Simulation summary

With r²SCAN+rVV10, we obtain for a Cl atom (bonded to 2 Y of the surface) of reacted MoO2Cl2 (split into ClMoO2 (on O and Y) and Cl (on Y)) on hydroxylated (111) surface of bixbyite-type Y2O3 with a bridging OH coverage of 3.1 nm⁻² (adsorbed at an areal density of 0.52/nm²) (remark: other products may be lower) a shortest Cl–Y bond length to the surface of 2.70 Å, a d_max(Cl–Y_surf) of 3.00 Å and a z coordinate relative to the highest non-hydrogen atom of the slab without adsorbate of 0.8 Å.